gallium zinc oxide (amorphous, 5 Ga per 1 Zn), Ga atom (neighbours O at 1.81, 1.84, 1.86 and 1.86 Å; nearest metal Ga at 2.99 Å; 4.68 Å from the defect) at an O vacancy holding one H (charge 0; as H on metal; the missing O was bonded to 3 Ga; nearest metals Ga at 2.0 Å, Ga at 2.0 Å, Ga at 2.1 Å, Ga at 3.2 Å and Ga at 3.4 Å)
functional: HSE06 on r2SCAN geometries
remark: not checked against measurements; a learned potential made the glass; it may ionize in a larger cell; this method's Ga and In couplings were 30 to 70% too small in two measured radicals; the isotropic part lacks core polarization; this form is never the stable one in HSE06
isotropic ⁶⁹Ga hyperfine coupling: 176 MHz
principal ⁶⁹Ga hyperfine value (smallest in size): 172 MHz
principal ⁶⁹Ga hyperfine value (middle in size): 173 MHz
principal ⁶⁹Ga hyperfine value (largest in size): 183 MHz